{"formula": "nickel arsenide/AlGaN2(10-10) interface", "xc": "r2SCAN with HSE06 band edges", "remark": "this method failed its lab check", "Schottky barrier Φn [eV]": 1.75, "Schottky barrier Φp [eV]": 2.43}
{"formula": "germanium in cobalt at 700 K", "xc": "r2SCAN", "ΔG_seg (bulk → GB) [eV]": -0.356, "segregation energy at the most favorable site [eV]": -0.437, "solute-induced volume change ΔV per solute atom [Å^3]": 2.526}
{"formula": "germanium–Si0.25Ge0.71875Sn0.03125 heterointerface (substrate: Si(001))", "xc": "HSE06 with spin–orbit coupling", "conduction band lineup (Si0.25Ge0.71875Sn0.03125 measured from Ge) [eV]": -0.138, "valence band lineup (Ge measured from Si0.25Ge0.71875Sn0.03125) [eV]": 0.180, "calculated band gap of Ge [eV]": 0.455, "calculated band gap of Si0.25Ge0.71875Sn0.03125 [eV]": 0.497}
{"formula": "CaSnO3/Ba0.5Pb0.5TiO3 on GdScO3(001)", "xc": "a dielectric-dependent hybrid with spin–orbit coupling", "remark": "this method failed a lab check: barrier for electrons", "conduction band lineup (Ba0.5Pb0.5TiO3 measured from CaSnO3) [eV]": -0.694}
{"formula": "YAu/zinc selenide (001) interface", "xc": "r2SCAN", "specific interfacial energy [J m-2]": -0.99}
{"formula": "gallium nitride channel with an a-Al0.6P0.4O1.38N0.35 dielectric", "xc": "r2SCAN with hybrid band edges", "remark": "a learned potential made the glass; this method failed a lab check: barrier for electrons", "conduction band offset (Al0.6P0.4O1.38N0.35 relative to GaN) [eV]": 3.406}
{"formula": "α-W(110)/orthorhombic strontium pyrotantalate (010)", "xc": "r2SCAN+rVV10 with HSE06 band edges", "remark": "this method failed a lab check: a barrier's change between two metals on one substrate", "Schottky barrier Φn [eV]": -0.03, "Schottky barrier Φp [eV]": 4.39}
{"formula": "potassium tantalate–strontium hafnate heterointerface (substrate: SrHfO3(001))", "xc": "a dielectric-dependent hybrid with spin–orbit coupling", "remark": "this method failed a lab check: barrier for electrons", "conduction band lineup (SrHfO3 measured from KTaO3) [eV]": 2.356}
{"formula": "amorphous La0.7Zr0.3O1.65 on monolayer WS2", "xc": "dielectric-dependent PBE0", "remark": "a learned potential made the glass; this method failed its lab check", "calculated electronic band gap of the insulating layer [eV]": 5.465}
{"formula": "barium/cadmium telluride (001) interface", "xc": "r2SCAN with HSE06 band edges", "remark": "this method failed a lab check: a barrier's change between two contacts on one III–V crystal; this method failed a lab check: a barrier's change between two nitrides or other such compounds on Si or Ge", "Schottky barrier Φn [eV]": -0.60, "Schottky barrier Φp [eV]": 1.84}
{"formula": "hafnium monosilicide/indium phosphide (100) interface", "xc": "r2SCAN with HSE06 band edges", "remark": "this method failed a lab check: a barrier's change between two contacts on one III–V crystal; this method failed a lab check: a barrier's change between two nitrides or other such compounds on Si or Ge", "Schottky barrier Φn [eV]": 0.14, "Schottky barrier Φp [eV]": 1.20}
{"formula": "Rh2Si/InGaP2(001) interface", "xc": "r2SCAN", "specific interfacial energy [J m-2]": 0.80}
{"formula": "interface between crystalline TaVN2 and a-Al2O3", "xc": "r2SCAN", "remark": "a learned potential made the glass; this method failed its lab check", "WF_eff [eV]": 3.004}
{"formula": "tetragonal silver aluminum sulfide (101) deposited on tetragonal silver gallium sulfide (101)", "xc": "HSE06", "remark": "not checked against measurements", "valence band lineup (AgAlS2 measured from AgGaS2) [eV]": -0.27, "conduction band lineup (AgAlS2 measured from AgGaS2) [eV]": 0.64}
{"formula": "interface between potassium(110) and tungsten carbide-type molybdenum monocarbide (10−11)", "xc": "r2SCAN+rVV10", "work of separation [J m-2]": 0.92, "work of adhesion (limited to the metal's work of cohesion) [J m-2]": 0.26, "equilibrium wetting angle θeq [°]": 0, "interlayer distance at the interface [Å]": 2.79}
{"formula": "GaAs1−xSbx (x = 0.875)–zinc telluride heterointerface (substrate: GaSb(110))", "xc": "HSE06 with spin–orbit coupling", "valence band lineup (GaAs0.125Sb0.875 measured from ZnTe) [eV]": 0.758, "calculated band gap of GaAs0.125Sb0.875 [eV]": 0.390, "calculated band gap of ZnTe [eV]": 1.953}
{"formula": "hexagonal yttrium diboride (11-20) grown on rhombohedral barium titanate (11-20)", "xc": "r2SCAN+rVV10", "shortest interatomic distance across the interface [Å]": 1.48, "interface dipole potential step ΔV [eV]": -0.62}
{"formula": "Ag(111) on CeO2(110) (fluorite structure)", "xc": "r2SCAN+rVV10 with HSE06 band edges", "Schottky barrier Φn [eV]": 1.09}
{"formula": "Ti3Au/silicon(110) interface", "xc": "r2SCAN with HSE06 band edges", "remark": "this method failed its lab check", "Schottky barrier Φn [eV]": 0.23, "Schottky barrier Φp [eV]": 0.89}
{"formula": "hexagonal Hf5Si3(0001) grown on tetragonal tungsten disilicide (110)", "xc": "r2SCAN+rVV10", "work of separation [J m-2]": 3.49, "shortest interatomic distance across the interface [Å]": 2.32, "ΔΦ (Hf5Si3 relative to WSi2) [eV]": -1.19}
{"formula": "Im-3m Ta(110) on Pnma Ru2Si(010)", "xc": "r2SCAN+rVV10", "work of separation [J m-2]": 5.39, "shortest interatomic distance across the interface [Å]": 2.48, "ΔΦ (Ta relative to Ru2Si) [eV]": 0.23}
{"formula": "interface between crystalline Ti3ScC4 and a-ZrO2, with 2 O/nm² at the interface", "xc": "r2SCAN", "remark": "a learned potential made the glass; this method failed its lab check", "WF_eff [eV]": 3.546}
{"formula": "TiAl on 6H-SiC(0001)", "xc": "r2SCAN with HSE06 band edges", "remark": "this method failed its lab check", "Schottky barrier Φn [eV]": 0.65, "Schottky barrier Φp [eV]": 2.26}
{"formula": "platinum silicide/silicon(100) interface, with Pd segregation", "xc": "r2SCAN with HSE06 band edges", "remark": "this method failed its lab check", "Schottky barrier Φn [eV]": 0.73, "Schottky barrier Φp [eV]": 0.39}